DFT results

Ba₂LaTi₃O₉ (P2/m, #10) by DFT (PBEsol) -> density of states within about 0.4 eV of the Fermi energy 0.219 states/eV per atom
Chevrel-phase YMo₆S₈ by DFT (PBEsol) -> density of states within about 0.4 eV of the Fermi energy 0.366 states/eV per atom
Pb₈Se₃S₃Te₂ (F222, #22) by mBJ (remark: doubtful) -> harmonic mean of the directional hole effective masses 0.142 m_e
(100) Ta₂Ni₃ surface (P4/nmm, #129), 7.8 Å thick by HSEsol -> calculated VBM–CBM gap 0.00 eV